Crystal & Symmetry & Case & Method & Result \\
\hline
MnNbSi & P6̄2m, No. 189 & +3% equibiaxial strain in (0001), other strain components zero & DFT (PBEsol) & average nearest-neighbour interatomic distance 2.484 angstrom; minimum first-shell distance around Nb 2.628 angstrom; longest Nb–neighbour distance in the first coordination sphere 2.892 angstrom \\
CoNiCu & P3m1 & -3% uniaxial strain along [1-100], other dimensions held & DFT (PBE) & average nearest-neighbour interatomic distance 2.443 angstrom; minimum first-shell distance around Cu 2.447 angstrom; longest Cu–neighbour distance in the first coordination sphere 2.554 angstrom \\
TiMo2Al & Fm-3m & on the lattice of TiRu2Al & DFT (LDA) & average nearest-neighbour interatomic distance 2.591 angstrom; mean distance between the molybdenum site and the 8 closest atoms 2.591 angstrom \\
CuNiRu₂ & R3m, No. 160 & using the Co₂NiCu cell parameters & DFT (PBEsol) & average nearest-neighbour interatomic distance 2.409 angstrom; mean distance between the ruthenium site and the 12 closest atoms 2.488 angstrom \\
HfSe₆SnZr & - & two-dimensional crystal, using the HfZrTiSe₆ cell parameters & DFT (PBE) & average nearest-neighbour interatomic distance 2.679 angstrom; geometric thickness (center to center of the outermost atoms) 3.278 angstrom; mean distance between the tin site and the 6 closest atoms 2.733 angstrom \\
AuPdIn & P63/mmc & on the lattice of AuCoIn & DFT (PBEsol) & average nearest-neighbour interatomic distance 2.626 angstrom; mean distance between the palladium site and the 11 closest atoms 2.787 angstrom \\
MnTe & P6₃/mmc, No. 194 & +3.6% equibiaxial strain in (0001), other strain components zero & DFT (PBEsol) & average nearest-neighbour interatomic distance 2.862 angstrom; minimum first-shell distance around Te 2.849 angstrom; longest Te–neighbour distance in the first coordination sphere 2.903 angstrom \\
S₄TaW & - & two-dimensional crystal, -1.5% in-plane biaxial strain & DFT (PBE) & average nearest-neighbour interatomic distance 2.427 angstrom; geometric thickness (center to center of the outermost atoms) 3.172 angstrom; minimum first-shell distance around Ta 2.447 angstrom; longest Ta–neighbour distance in the first coordination sphere 2.468 angstrom \\
Au₄BiIn & R3, No. 146 & using the Au₄InSn cell parameters & DFT (PBEsol) & average nearest-neighbour interatomic distance 2.821 angstrom; mean distance between the bismuth site and the 16 closest atoms 3.258 angstrom \\
Mg₇O₈Zn & P2/m, No. 10 & +2.4% shear, axes [100] and [010] & DFT (r2SCAN) & average nearest-neighbour interatomic distance 2.085 angstrom; minimum first-shell distance around Zn 2.113 angstrom; longest Zn–neighbour distance in the first coordination sphere 2.151 angstrom \\
SbInSe2Te & - & sheet & DFT (PBEsol) & average nearest-neighbour interatomic distance 2.830 angstrom; geometric thickness (center to center of the outermost atoms) 6.613 angstrom; length of lattice vector a 4.081 angstrom; mean distance between the indium site and the 6 closest atoms 2.878 angstrom \\
KO3Cl & Pnma & +2.25% shear strain between [001] and [100] & DFT (r2SCAN) & average nearest-neighbour interatomic distance 1.750 angstrom; minimum first-shell distance around Cl 1.489 angstrom; longest Cl–neighbour distance in the first coordination sphere 1.491 angstrom \\
BaO₆SrTi₂ & Fm3̄m, No. 225 & uniaxial strain ∥ [111]: +1.5%, transverse dimensions constant & DFT (PBEsol) & average nearest-neighbour interatomic distance 2.140 angstrom; minimum first-shell distance around Sr 2.785 angstrom; longest Sr–neighbour distance in the first coordination sphere 2.813 angstrom \\
AlInSe₃ & P6₃/mmc, No. 194 & using the InAlS₃ cell parameters & DFT (PBE) & average nearest-neighbour interatomic distance 2.438 angstrom; average distance from the Se site to the atoms in its nearest-neighbour shell 2.538 angstrom \\
HfO₄Sn & Cmmm, No. 65 & uniaxial strain ∥ [010]: +2%, transverse dimensions constant & DFT (PBEsol) & average nearest-neighbour interatomic distance 2.079 angstrom; minimum first-shell distance around O 2.067 angstrom; longest O–neighbour distance in the first coordination sphere 2.118 angstrom \\
MoN₂W & P4/mmm, No. 123 & using the ZrWN₂ cell parameters & DFT (PBEsol) & average nearest-neighbour interatomic distance 2.207 angstrom; mean distance between the molybdenum site and the 6 closest atoms 2.207 angstrom \\